Computed values

According to DFT (r2SCAN), Ti3Ir2PdGaAl2 (Amm2, orthorhombic) has a ΔEf of -0.86 eV per atom.

According to DFT (r2SCAN), CaFe4Si6 (I-42m) has a ΔEf of -0.17 eV per atom.

At the r2SCAN+U+rVV10 level, TlNiIrCl6 (P312, trigonal) shows a ΔEf of -0.88 eV per atom.

At the r2SCAN+U+rVV10 level, TlAgCrCl6 (C2) shows a ΔEf of -1.02 eV per atom.

According to r2SCAN+rVV10, In3AsSe2S (Pmn2_1, orthorhombic) has a ΔEf of -0.57 eV per atom.

According to DFT (r2SCAN), ZrPt9Zn2 (P4/mmm, tetragonal) has a ΔEf of -0.64 eV per atom.

At the r2SCAN+rVV10 level, CuNiFeTe3 (P2_1/m, monoclinic) shows a ΔEf of -0.13 eV per atom.

At the DFT (r2SCAN) level, Co2IrAl3 (P4/mmm, tetragonal) shows a ΔEf of -0.71 eV per atom.

According to DFT (r2SCAN), K6InSn2 (R-3m, rhombohedral) has a ΔEf of -0.22 eV per atom.

At the DFT (r2SCAN) level, Mn5Co6Sb (Immm) shows a ΔEf of -0.14 eV per atom.

According to r2SCAN+rVV10, C8H10Br3Cu2NO2 (P-1, triclinic) has a ΔEf of -0.28 eV per atom.

According to DFT (r2SCAN), La2TiPt4Sn3 (P-4m2, tetragonal) has a ΔEf of -0.98 eV per atom.

At the DFT (r2SCAN) level, Cs2SrPuO4 (P2/m, monoclinic) shows a ΔEf of -2.58 eV per atom.

At the r2SCAN+U level, Pb2FeO5 (Cmcm, orthorhombic) shows a ΔEf of -1.17 eV per atom.

According to r2SCAN+rVV10, PuBr2 (P6_3mc, hexagonal) has a ΔEf of -1.78 eV per atom.

According to DFT (r2SCAN), Co2Pt (C2/m, monoclinic) has a ΔEf of -0.08 eV per atom.

At the DFT (r2SCAN) level, FeIr8 (I4/mmm, tetragonal) shows a ΔEf of -0.03 eV per atom.

As measured, MoO2Br2 (phase not stated) has a formation enthalpy of -148.6 kcal/mol (298 K). According to r2SCAN+rVV10, MoO2Br2 (Pmm2, orthorhombic) has a ΔEf of -1.39 eV per atom.

According to DFT (r2SCAN), Ca8Pt2Ag (Cm) has a ΔEf of -0.47 eV per atom.

At the r2SCAN+U level, NaMn2CrCl8 (P2/m) shows a ΔEf of -1.58 eV per atom.

At the DFT (r2SCAN) level, SrRh3C (Pm-3m, cubic) shows a ΔEf of -0.11 eV per atom.

According to DFT (r2SCAN), KMnCrSe3 (P21/m) has a ΔEf of -1.07 eV per atom.

At the DFT (r2SCAN) level, Ti6GeTe2 (P-62m, hexagonal) shows a ΔEf of -0.56 eV per atom.

At the DFT (r2SCAN) level, CaAg8In4 (I4/mmm) shows a ΔEf of -0.09 eV per atom.